| crystal | method | energy relative to the P6222 structure [meV/atom] |
|---|---|---|
| α-quartz silicon(IV) oxide | non-SCC DFTB (tight binding) | -3.51 |